Hf2TiN2 (R-3m, no. 166) | WC | near-Fermi-level density of states (DOS, window half-width ≈ 0.2 eV): 0.496 states/eV per atom
ordered YP0.75Sb0.25 (Cmmm, no. 65) | r²SCAN | near-Fermi-level density of states (DOS, window half-width ≈ 0.2 eV): 0.091 states/eV per atom
ZnAlB4 (P6/mmm, no. 191), lattice parameters set to MgAlB4 values | LDA | near-Fermi-level density of states (DOS, window half-width ≈ 0.2 eV): 0.140 states/eV per atom
MnAl (P4/mmm, no. 123), under 10 GPa pressure | r²SCAN | near-Fermi-level density of states (DOS, window half-width ≈ 0.2 eV): 0.545 states/eV per atom | avg. Fermi velocity v_F: 4.688 10⁵ m/s | spin polarisation near the Fermi level: -26.17 % | highest spin moment of any atom: 2.790 μ_B [lab value: MnAl (τ, P4/mmm) at ambient pressure: ordered moment = 1.94 μB (for Mn)]
HfZr2Se3Te3 (Cm) | LDA | near-Fermi-level density of states (DOS, window half-width ≈ 0.2 eV): 0.211 states/eV per atom
ordered In0.5Al0.5Ge (P4/mmm, no. 123) | WC (remark: doubtful) | near-Fermi-level density of states (DOS, window half-width ≈ 0.2 eV): 0.394 states/eV per atom | avg. Fermi velocity v_F: 10.35 10⁵ m/s
WP2 (C2/m, no. 12), -1.5% uniaxial strain parallel to [100] | vdW-DF-cx | near-Fermi-level density of states (DOS, window half-width ≈ 0.2 eV): 0.282 states/eV per atom
WPtCu (P-6m2, no. 187) | optB88-vdW | near-Fermi-level density of states (DOS, window half-width ≈ 0.2 eV): 0.429 states/eV per atom | avg. Fermi velocity v_F: 5.250 10⁵ m/s | Drude ħω_p (rms average over x, y and z): 5.234 eV | basal-plane Drude plasma energy ħω_p: 3.998 eV | intraband plasma frequency ω_p (E ∥ c): 7.086 eV | mean ρ_0 × λ over crystal directions: 11.69 10⁻¹⁶ Ω m²
InBSb2 (P-4m2, no. 115), -1.6% uniaxial strain parallel to [001] | TM | near-Fermi-level density of states (DOS, window half-width ≈ 0.2 eV): 0.116 states/eV per atom | strain energy per atom: 1.486 meV/atom | stress along the uniaxial loading direction (positive for tension): -1.192 GPa
ScMo5 (C2/m, no. 12), under 3 GPa pressure | r²SCAN | near-Fermi-level density of states (DOS, window half-width ≈ 0.2 eV): 0.644 states/eV per atom
LaYMn2Os2P4 (C222) | PBEsol | near-Fermi-level density of states (DOS, window half-width ≈ 0.2 eV): 0.577 states/eV per atom | G_VRH: 95.39 GPa | Young's modulus (Voigt–Reuss–Hill average): 235.8 GPa | Voigt-Reuss-Hill Poisson ratio ν_VRH: 0.236 | polycrystalline P-wave velocity: 5.521 km s⁻¹ | transverse wave speed c_T in a polycrystalline solid: 3.246 km s⁻¹
Hf2AgCu (P4mm, no. 99) | r²SCAN+SOC | near-Fermi-level density of states (DOS, window half-width ≈ 0.2 eV): 0.531 states/eV per atom | avg. Fermi velocity v_F: 4.621 10⁵ m/s
InYAl (P6_3/mmc, no. 194) | WC | near-Fermi-level density of states (DOS, window half-width ≈ 0.2 eV): 0.428 states/eV per atom
Pd2AuZn3 (P4/mmm, no. 123), under 2.5 GPa pressure | LAK | near-Fermi-level density of states (DOS, window half-width ≈ 0.2 eV): 0.301 states/eV per atom
LaCuTe (P-6m2), on the lattice of LaPdTe | HSE12 | near-Fermi-level density of states (DOS, window half-width ≈ 0.2 eV): 0.107 states/eV per atom
ZrMnPt (P4/nmm) | PBEsol (remark: not the ground state) | near-Fermi-level density of states (DOS, window half-width ≈ 0.2 eV): 1.025 states/eV per atom | spin polarisation near the Fermi level: -15.36 % | G_VRH: 54.58 GPa | Young's modulus (Voigt–Reuss–Hill average): 143.2 GPa | elastic modulus C11: 165.2 GPa | elastic modulus C12: 105.1 GPa
CsNaIn2Si2 (P4mm, no. 99) | optB86b-vdW | near-Fermi-level density of states (DOS, window half-width ≈ 0.2 eV): 0.180 states/eV per atom
BaCaSnBi (Pmmm, no. 47) | rev-vdW-DF2 | near-Fermi-level density of states (DOS, window half-width ≈ 0.2 eV): 0.538 states/eV per atom | avg. Fermi velocity v_F: 7.424 10⁵ m/s
Rh2In3 (P-3m1, no. 164), -2.4% uniaxial strain parallel to [0001] | r²SCAN | near-Fermi-level density of states (DOS, window half-width ≈ 0.2 eV): 0.624 states/eV per atom | strain energy per atom: 7.329 meV/atom | stress along the uniaxial loading direction (positive for tension): -5.332 GPa
Ta3Pd2 (I4/mmm, no. 139), lattice parameters set to V3Pd2 values | BEEF-vdW | near-Fermi-level density of states (DOS, window half-width ≈ 0.2 eV): 0.613 states/eV per atom
Sr2FeO2F2 (I4/mmm), -3.6% uniaxial strain along [110] | TM | near-Fermi-level density of states (DOS, window half-width ≈ 0.2 eV): 0.283 states/eV per atom | spin polarisation near the Fermi level: -76.16 % | highest spin moment of any atom: 3.037 μ_B
ZrTi2Se6 (P-3m1, no. 164), ε = -3.6% along [1-100], all other strain components zero | rVV10 | near-Fermi-level density of states (DOS, window half-width ≈ 0.2 eV): 0.293 states/eV per atom | strain energy per atom: 10.58 meV/atom | stress along the uniaxial loading direction (positive for tension): -4.132 GPa
IrCuAl6 (P4/mmm, no. 123) | PBEsol | near-Fermi-level density of states (DOS, window half-width ≈ 0.2 eV): 0.375 states/eV per atom
Cu2CdSnS2Te2 (Fmm2, no. 42), under 2 GPa pressure | LDA | near-Fermi-level density of states (DOS, window half-width ≈ 0.2 eV): 0.066 states/eV per atom